Calculated properties

the reaction C2H2* → 2 CH* on Mo/N-terminated β-Mo2N(001) by harmonic transition-state theory on rev-vdW-DF2 (remark: this method missed its lab check on barriers) → log10 of the rate constant of the forward reaction in s⁻¹ at 200 °C -3.5, log10 of the rate constant of the forward reaction in s⁻¹ at 300 °C -0.6, log10 of the rate constant of the forward reaction in s⁻¹ at 400 °C 1.5, 300 °C reverse rate constant per site at unit coverages, log10(k/s⁻¹) -10.5, log10 of the reaction probability per incident gas molecule at 300 °C 0.0
m-HfO2, titanium-for-hafnium substitution (TiHf), net spin 1 μB at charge -1 and 2 μB at charge -2 by hybrid DFT (HSE06) → offset ΔQ of the potential energy curve minima for charge states -1 and -2 1.44 amu^½ Å, maximum ionic displacement between the -1 and -2 charge states 0.12 Å
Al–Y pair (neutral atoms, isolated), lowest electronic state found, relative to the separate atoms by scalar-relativistic ωB97M-V (remark: not checked against measurements) → potential energy of interaction with the atoms 0.5 Å apart 1043.4 eV, potential energy of interaction with the atoms 0.6 Å apart 584.8 eV, potential energy of interaction with the atoms 0.7 Å apart 351.5 eV, potential energy of interaction with the atoms 0.8 Å apart 228.0 eV, potential energy of interaction with the atoms 0.9 Å apart 155.9 eV, potential energy of interaction with the atoms 1 Å apart 107.6 eV
low-cristobalite SiO2 (101) facet terminated by single silanols at 4.9/nm², Si atom (bonded to 2 Cl, and to O of the surface) of intact adsorbed SiCl2, coverage 0.61 per nm² by r²SCAN ΔSCF on r²SCAN+rVV10 geometries (remark: not checked against measurements; at best metastable, as a reacted form is lower) → Si 2p3/2 XPS peak shift in binding energy, referenced to Si with 2 bonded Cl neighbours in SiCl2 vapour -1.41 eV, initial-state Si 2p3/2 chemical shift referenced to Si bonded to 2 Cl atoms in the free SiCl2 molecule -0.57 eV, final-state effect on the Si 2p3/2 core-electron binding energy shift from Si bonded to 2 Cl in gaseous SiCl2 -0.84 eV
an adatom of Se on free-standing monolayer 2H-MoSe2 by rev-vdW-DF2 (remark: such values missed their lab check) → (0/1-) thermodynamic transition level above the valence band edge 1.74 eV, (0/1-) thermodynamic transition level below the conduction band edge -0.25 eV, ε(0/-1) − E_vac -3.79 eV
the gas-phase dissociative electron attachment e⁻ + ZnMe(NMe2) → Zn(NMe2)⁻ + CH3 by B2GP-PLYP-D3(BJ)//ωB97X-D3(BJ) (remark: not checked against measurements) → 0 K thermochemical limit for the reaction 1.81 eV
layered hexagonal (held flat) AlN with Gd on 4.17% of the cation sites, stress-free, one quasi-random Al46Gd2N48 cell by HSE06 on r²SCAN+rVV10 geometries (remark: this method missed its lab check; 4f levels left out) → calculated band gap (counting any defect levels) 4.4 eV
clean Ti-terminated TiN(111) surface with an adsorbed Cu_3 cluster, lowest form found, unreacted with the surface by RPBE (remark: the same calculation in r2SCAN+rVV10 missed its lab check; the slab's magnetism may be an artefact) → energy per atom to break the cluster up completely into isolated adatoms on the surface 0.13 eV, ΔE per atom relative to bulk metal -0.18 eV, binding energy per atom relative to free atoms (positive = bound) 3.22 eV
Mg-substituted polar orthorhombic HfO2 with Mg on 3.12% of cation sites and 1.56% of the O sites vacant to compensate it, clamped to the polar phase's (111) plane at -2% biaxial strain, in its own lowest orientation, one quasi-random Hf31MgO63 cell by r²SCAN+rVV10 (remark: not checked against measurements) → energy difference from the polar Pca2_1 film, E − E_film(Pca2_1) 0.0 meV per formula unit
B19 MoPt, axes b < a < c by RPBE + Boltzmann transport with electron-phonon scattering (remark: the same calculation in r2SCAN missed its lab check) → electron-phonon resistivity at 295 K along [100] 20.4 μΩ·cm, phonon-limited electrical resistivity along b at 295 K 18.3 μΩ·cm, c-axis phonon-limited resistivity at 295 K 40.7 μΩ·cm, resistivity due to phonon scattering at T = 295 K (1/σ_avg, with σ averaged over directions) 23.4 μΩ·cm, phonon-limited electron mean free path at 295 K, calculated as ρλ divided by the phonon-limited resistivity 4.07 nm
gas-phase dissociation SnMe2(NH2) → SnMe(NH2) + CH3 by r²SCAN-D4//ωB97X-D3(BJ) (remark: not checked against measurements) → dissociation energy at 0 K 1.18 eV
bond-breaking step that turns adsorbed CH3C(CH)OH into adsorbed CH3C(CH)O plus hydrogen adatom on Al/Rh-terminated RhAl(110) by r²SCAN+rVV10//rev-vdW-DF2 (remark: the same calculation in rev-vdW-DF2 missed its lab check) → transition-state energy relative to the adsorbed reactant 0.52 eV
hydrogenated amorphous silicon nitride (SiN:H) with 20% H (modelled as Si44N62H26), reaction Si-H + NH3 → Si-NH2 + H2 of one molecule with one Si-H bond, at one 1.48 Å bond picked for a low transition state, with the attacked Si bonded to H at 1.48, N at 1.78, N at 1.81 and N at 1.82 Å, and the leaving H to 1 Si, at the transition state by r²SCAN+rVV10 (remark: the glass is a bond-switching model) → Bader charge on the attacked Si atom 3.02 e, Bader charge of the leaving hydrogen -0.60 e, Bader charge on the N atom of the molecule -1.48 e, Bader charge on the transferred H atom 0.50 e
chromium-doped tetragonal Hf0.5Zr0.5O2 (space group P42/nmc) with Cr on 18.8% of its cation sites and compensating vacancies on 4.69% of its O sites, stress-free, one quasi-random Hf13Zr13Cr6O61 cell by r²SCAN+rVV10 (remark: the tetragonal cell is distorted, and is tetragonal only on average) → average Bader charge of Cr 1.86 e, average Bader charge of Hf 2.72 e, average Bader charge of Zr 2.68 e, average Bader charge of O -1.33 e
aqueous oxidation of the Si-Si bond of Si(SiH3)2(OH)-SiH3 (a cluster model of silicon) by H2O2 with F⁻, 3 further explicit waters, etchant at 1 mol/L, its parts already together, multistep oxidation by PBE0-D3(BJ)/SMD//B3LYP-D4 (remark: this method missed its lab check) → Δ‡G at 25 °C (greatest increase from the reactants or any preceding local minimum) 70.9 kJ/mol, log10 of the Eyring rate constant per bond (s⁻¹) at 25 °C and 1 M preassociated etchant 0.4
Y–Ta pair (neutral atoms, isolated), lowest electronic state found, relative to the separate atoms by scalar-relativistic PBE0 (remark: not checked against measurements) → potential energy of interaction with the atoms 0.8 Å apart 582.8 eV, potential energy of interaction with the atoms 0.9 Å apart 357.5 eV, potential energy of interaction with the atoms 1 Å apart 221.4 eV